{"formula": "Si-I", "case": "indium–chromium defect pair (In_Si–Crᵢ), charge +1, spin 2, about Cs symmetry, nucleus: Si with 4 Si at 2.32 to 2.42 Å and 1 Cr at 2.52 Å, 2.52 Å from the atom with the most spin, mean of 2 alike", "xc": "DD-PBE0 on HSE06 geometries", "Voronoi spin population of the atom [electrons]": 0.076}